Calculated properties

- FeRh2Pd (space group P4/mmm): r2SCAN meta-GGA Fe 3d PDOS at E_F (states/eV/Fe atom) 0.40, Rh 4d PDOS at E_F (states/eV/Rh atom) 1.36, Pd 4d PDOS at E_F (states/eV/Pd atom) 1.17
- C12H20CuN10O6 (space group P-1): HSE06 hybrid DFT calculated minimum direct band gap 4.25 eV
- Rb3LuV2O8 (space group P-3m1): r2SCAN meta-GGA formation energy relative to the convex hull 0.0 meV per atom, cohesion energy 5.55 eV/atom, density 4.58 g cm⁻³
- La3Pd2Zn2Si4 (space group Immm): r2SCAN meta-GGA cell volume per atom 20.6 Å³ per atom
- Ta4Rh5Ir (space group P-1): r2SCAN meta-GGA Ta–Rh nearest-neighbor distance 2.66 Å, Ta–Ir nearest-neighbor distance 2.68 Å
- RbNaTlF3 (space group P21/m): r2SCAN meta-GGA Na–F nearest-neighbor distance 2.26 Å, Tl–F nearest-neighbor distance 2.44 Å, Rb–F nearest-neighbor distance 2.77 Å
- NaLiMoO4 (space group Cmcm): r2SCAN meta-GGA a-axis hole mass m_h,a 1.6 mₑ, hole effective mass along the c axis 4.7 mₑ, hole effective mass along the b axis 7.2 mₑ
- TaNb2Se2S4 (space group P3m1): r²SCAN+rVV10 heat of formation -1.11 eV/atom